DFT results

crystal & system & theory & remark & enthalpy relative to the separated reactants at 298 K [kJ mol⁻¹] \\
\hline
the reactant complex of the gas-phase reaction SiCl(CH3)3 + Si(O)(OSiH3)2 → Si(CH3)3(OSiCl(OSiH3)2) & singlet; second reactant: a molecular model of a silanone, which is an Si=O; surface modeled: silica & PW6B95-D3(BJ)//ωB97X-D3(BJ) & not checked against measurements & -63.1 \\
ligand-transfer intermediate in the gas-phase reaction TiBr₄ + AlH₃ → TiHBr₃ + AlH₂Br & total spin 0, having both the existing and the new bonds & PW6B95-D3(BJ)//ωB97X-D3(BJ) & not checked against measurements & -82.0 \\
product complex of the gas-phase reaction HfCpCl3 + SiH(OSiH3)3 → HfHCpCl2 + SiCl(OSiH3)3 & singlet; second reactant: a molecular model of a hydride; surface modeled: silica & PBE0-D3(BJ)//ωB97X-D3(BJ) & not checked against measurements & 42.4 \\
pre-reaction complex of the gas-phase silylation AlH(CH₃)₂ + SiH₂Cl₂ → AlH(SiHCl₂)(CH₃) + CH₄ & multiplicity: singlet & r2SCAN-D4//ωB97X-D3(BJ) & not checked against measurements & -33.2 \\
product complex of the gas-phase silylation Ta((CH3)3CN)(N(CH3)2)3 + SiH4 → Ta((CH3)3CN)(N(CH3)2)2(SiH3) + HN(CH3)2 & multiplicity: singlet & ωB97M-V//ωB97X-D3(BJ) & not checked against measurements & 14.4 \\
the reactant complex of the gas-phase protolysis TaBr5 + N2H4 → Ta(NH2NH)Br4 + HBr & singlet & PW6B95-D3(BJ)//ωB97X-D3(BJ) & not checked against measurements & -119.7 \\
intermediate of the gas-phase ligand exchange Mo(CH2CHCH2)Cp(CO)2 + AlCl3 → Mo(CH2CHCH2)Cl(CO)2 + AlCpCl2 & total spin 0, having both the existing and the new bonds & r2SCAN-D4//ωB97X-D3(BJ) & not checked against measurements & -5.1 \\
intermediate of the gas-phase reaction Hf(CH3O)3Cp + Si(NH2)4 → Hf(CH3O)2(NH2)Cp + Si(NH2)3(OCH3) & singlet, with both the old and the new bonds; second reactant: a molecular model of an amino group; surface modeled: silicon nitride & ωB97M-V//ωB97X-D3(BJ) & not checked against measurements & -62.9 \\
reactant complex of the gas-phase reaction Si(CH3)2(N(CH3)2)2 + cyclo[NHSiH2NHSiH2] → Si(CH3)2(N(CH3)2)(NHSiH2NHSiH2N(CH3)2) & singlet; second reactant: a molecular model of a silazane ring of two Si; surface modeled: silicon nitride & ωB97M-V//ωB97X-D3(BJ) & not checked against measurements; a structure keeps a stray imaginary mode & -26.6 \\
gas-phase H + MoI₄ abstraction product complex before dissociation into MoI₃ and HI & quartet PES & PW6B95-D3(BJ)//ωB97X-D3(BJ) & not checked against measurements & -92.3 \\
ligand-transfer intermediate in the gas-phase reaction MoO₂Br₂ + Al(CH₃)₂Cl → MoO₂BrCl + Al(CH₃)₂Br & total spin 0, having both the existing and the new bonds & ωB97M-V//ωB97X-D3(BJ) & not checked against measurements & -44.8 \\
pre-reactive complex for the oxidative addition reaction RhCl(CO) + NH₃ → RhH(NH₂)Cl(CO) in the gas phase & triplet spin state & PBE0-D3(BJ)//ωB97X-D3(BJ) & not checked against measurements & -88.4 \\
ligand-transfer intermediate in the gas-phase reaction GaF₃ + BH₃ → GaHF₂ + BH₂F & total spin 0, having both the existing and the new bonds & PW6B95-D3(BJ)//ωB97X-D3(BJ) & not checked against measurements & -110.5 \\
reactant complex of the gas-phase reaction HfCp2Cl2 + cyclo[OSiH2OSiH2] → Hf(OSiH2OSiH2Cl)Cp2Cl & singlet; second reactant: a molecular model of a siloxane ring of two Si; surface modeled: silica & PW6B95-D3(BJ)//ωB97X-D3(BJ) & not checked against measurements & -58.5 \\
pre-reaction complex of the gas-phase protolysis TaF₅ + HCl → TaClF₄ + HF & multiplicity: singlet & ωB97M-V//ωB97X-D3(BJ) & not checked against measurements & -27.0 \\
reactant complex of the gas-phase oxidative addition Ir(Me-amd)(CO) + NH3 → IrH(Me-amd)(NH2)(CO) & singlet; Me-amd: N,N'-dimethylacetamidinate & r2SCAN-D4//ωB97X-D3(BJ) & not checked against measurements & -163.6 \\